* Y4P3S (I4/mmm, No. 139): DFT (r2SCAN) mean atomic volume 22.4 Å3/atom
* SrGdBi (I4/mmm, No. 139): r²SCAN+rVV10 rigidity modulus 24 GPa, tensile modulus 61 GPa